Compound, Case, Functional, Remark, Quadrupole coupling C_Q of ¹¹⁵In [MHz]
a-InGaZnO4 cooled at a rate of 270 × 10¹² K/s, "In atom (bonded to 5 O; 3.09 Å from the defect) at interstitial H (charge +1; as a hydroxyl; nearest metals In at 2.7 Å, Zn at 2.8 Å, In at 2.8 Å, In at 3.1 Å and In at 3.1 Å)", LAK on r2SCAN geometries, "such values missed their lab check, which had only other elements; a learned potential made the glass; includes a lasting rearrangement of the glass", 310